Q: What does r2SCAN give for the cubic Th2C (111) surface [No. 227]?
A: The surface energy γ is 1.0 J m-2.

Q: What does r2SCAN give for the tetragonal ZnAg2SiTe4 (102) surface [No. 82]?
A: The surface energy γ is 0.3 J m-2.

Task: estimate the r2SCAN result for the hexagonal NiMoP (20-21) surface [No. 189] (no spin).
Answer: surface energy γ 2.1 J m-2

Q: What does r2SCAN give for the (211) surface of GdCu4Hg [F-43m]?
A: The surface energy γ is 1.5 J m-2.

Task: estimate the r2SCAN result for the hexagonal Ga2NiZr6 (11-20) surface [No. 189].
Answer: surface energy γ 1.7 J m-2

Task: estimate the r²SCAN+rVV10 result for the triclinic Mo2La2O9 (100) surface [No. 1].
Answer: surface energy γ 0.8 J m-2

Task: estimate the r2SCAN result for the monoclinic ordered ZnSe0.9375S0.0625 (001) surface [No. 8].
Answer: surface energy γ 0.4 J m-2

Task: estimate the r2SCAN result for the monoclinic LiLaC2N4 (001) surface [No. 11].
Answer: surface energy γ 0.4 J m-2

Q: What does r2SCAN give for the orthorhombic Al3Y2Si4 (001) surface [No. 64]?
A: The surface energy γ is 0.8 J m-2.

Task: estimate the r²SCAN+rVV10 result for the hexagonal Sc4AsTe3 (10-10) surface [No. 194].
Answer: surface energy γ 0.9 J m-2

Task: estimate the r2SCAN result for the orthorhombic Bi3Pt2Ca3 (001) surface [No. 63].
Answer: surface energy γ 0.5 J m-2

Q: What does PBEsol give for the Heusler GaTiNi2 (211) surface (no spin)?
A: The surface energy γ is 2.2 J m-2.

Q: What does r2SCAN give for the (001) surface of Ba4Sr2Y3Sb3O18 [P1]?
A: The surface energy γ is 1.1 J m-2.

Task: estimate the r2SCAN result for the monoclinic TaRbO3 (001) surface.
Answer: surface energy γ 0.4 J m-2

Task: estimate the r2SCAN result for the cubic SnZrSrBaO6 (100) surface [No. 216].
Answer: surface energy γ 1.2 J m-2

Task: estimate the r2SCAN result for the tetragonal Zn11La (110) surface [No. 141].
Answer: surface energy γ 1.2 J m-2

Task: estimate the r2SCAN result for the (-311) surface of PtGe15Te8Se8 [P1].
Answer: surface energy γ 0.2 J m-2

Q: What does r2SCAN give for the (001) surface of CaNi2O3(O2) [Pmmn]?
A: The surface energy γ is 1.0 J m-2.

Task: estimate the r2SCAN result for the full-Heusler BiAuSr2 (321) surface.
Answer: surface energy γ 0.6 J m-2

Q: What does r2SCAN give for the orthorhombic IrVHf (101) surface [No. 74]?
A: The surface energy γ is 2.9 J m-2.

Q: What does r²SCAN+rVV10 give for the orthorhombic VYO3 (121) surface [No. 62]?
A: The surface energy γ is 1.7 J m-2.

Q: What does r2SCAN give for the monoclinic Ta3YN6 (101) surface [No. 11]?
A: The surface energy γ is 0.9 J m-2.

Task: estimate the r²SCAN+rVV10 result for the rhombohedral Zr4CN3 (01-15) surface [No. 166].
Answer: surface energy γ 2.2 J m-2

Task: estimate the r2SCAN result for the (101) surface of Ag2CdSnTe2Se2 [P1].
Answer: surface energy γ 0.3 J m-2